ScFe4As2 (P4_2/mnm) by GGA-PBEsol -> elastic stiffness constant C13 135.8 GPa, elastic stiffness constant C33 195.3 GPa, elastic stiffness constant C44 107.8 GPa, max. atomic spin moment ms 1.048 μB, Poisson's ratio νH in the Hill approximation 0.302, aggregate compressional wave velocity VP 5.974 km/s
Mg2InVO6 (R3) by r²SCAN -> calculated largest Eg near the Fermi energy 2.165 eV, calculated E_LUMO − E_HOMO 2.165 eV
TaSiP, (100) film, about 8 Å thick (on the ordered crystal's own axes), with Nb for the outermost Ta by GGA-PBEsol -> avg. NN distance rNN 2.492 Å, height difference Δz between the highest and lowest atoms 6.973 Å, distance from a substituted site to the nearest host atom in the film 2.494 Å
SnGe7Se7Te (Pm), neutral Ge vacancy (site 3 of 7), 32-atom cell, from the pure elements by rVV10 (remark: doubtful: the cells may differ in a second way, such as a distortion that only some of them made, so their differences needn't come from the stated change) -> energy of formation 1.06 eV